Computed values

| formula | space group | functional | first-neighbor distance r(Ag–Ag) [angstrom] | first-neighbor distance r(Ag–Au) [angstrom] | first-neighbor distance r(Au–In) [angstrom] |
|---|---|---|---|---|---|
| Ag4Au3In | Immm, #71 | r2SCAN | 2.86 | 2.91 | 2.93 |